r²SCAN+rVV10 gives Pb<sub>5</sub>O<sub>4</sub>S (P4/nmm, no. 129) a mass density of 8.76 g/cm3, an energy relative to competing phases of 25 meV/atom and a cohesive energy E<sub>c</sub> of 4.13 eV per atom. r²SCAN+rVV10 predicts that ordered TlGe<sub>0.5</sub>Si<sub>0.5</sub>Te<sub>2</sub> (I-42m, no. 121) has a mass density of 6.77 g/cm3, a cohesive energy E<sub>c</sub> of 3.14 eV per atom and a Fermi-level density of states of 0.063 per eV per atom. Experiment gives K2TaCl6 (phase not stated) a density of 3.017 g/cm³. GGA-PBE gives K2TaCl6 (Fm-3m) a mass density of 3.02 g/cm3, an energy relative to competing phases of 28 meV/atom, a cohesive energy E<sub>c</sub> of 3.70 eV per atom and a Fermi-level density of states of 0.80 per eV per atom. r²SCAN+U gives HeNiF3 (Fm-3m) a mass density of 3.79 g/cm3. r²SCAN+U+rVV10 predicts that FeOsCl8 (P2) has a mass density of 3.65 g/cm3. r²SCAN predicts that AgCuO2 (P63/mmc) has a mass density of 7.22 g/cm3, an energy relative to competing phases of -52 meV/atom and a cohesive energy E<sub>c</sub> of 3.62 eV per atom. r²SCAN predicts that Cu2FeHfS4 (Pc) has a mass density of 5.38 g/cm3, a cohesive energy E<sub>c</sub> of 4.66 eV per atom and a Fermi-level density of states of 0.344 per eV per atom. r²SCAN+rVV10 gives K<sub>2</sub>Tl<sub>2</sub>Al<sub>3</sub>F<sub>13</sub> (P2/m, no. 10) a mass density of 4.85 g/cm3, an energy relative to competing phases of 23 meV/atom and a cohesive energy E<sub>c</sub> of 4.85 eV per atom. GGA-PBE predicts that CuPt<sub>3</sub>O<sub>6</sub> (Cmmm, no. 65) has a mass density of 10.32 g/cm3, an energy relative to competing phases of 26 meV/atom, a cohesive energy E<sub>c</sub> of 4.35 eV per atom and a Fermi-level density of states of 0.41 per eV per atom. r²SCAN predicts that RbBrF<sub>6</sub> (R-3m, no. 166) has a mass density of 3.50 g/cm3. r²SCAN gives LaAgSb<sub>2</sub> (P4/nmm, no. 129) a mass density of 7.57 g/cm3, a cohesive energy E<sub>c</sub> of 3.82 eV per atom and a Fermi-level density of states of 0.167 per eV per atom. HSE predicts that KZnBi (P6<sub>3</sub>/mmc, no. 194) has a mass density of 5.09 g/cm3 and an energy relative to competing phases of -77 meV/atom. r²SCAN gives CaMgSn (Pnma) a mass density of 3.77 g/cm3 and a Fermi-level density of states of 0.04 per eV per atom. r²SCAN gives NaBiMn<sub>2</sub>O<sub>6</sub> (R-3, no. 148) a mass density of 5.53 g/cm3, an energy relative to competing phases of 40 meV/atom and a cohesive energy E<sub>c</sub> of 4.51 eV per atom. r²SCAN predicts that BaCdAsF (P4/nmm, no. 129) has a mass density of 6.08 g/cm3, an energy relative to competing phases of -20 meV/atom and a cohesive energy E<sub>c</sub> of 3.81 eV per atom. r²SCAN predicts that LaRh5 (P6/mmm) has a mass density of 10.48 g/cm3, an energy relative to competing phases of 34 meV/atom, a cohesive energy E<sub>c</sub> of 5.52 eV per atom and a Fermi-level density of states of 1.15 per eV per atom.